Q: What does PBEsol give for Cs2PdTe2 (Immm)?
A: The mean electron mass is 0.61 electron masses.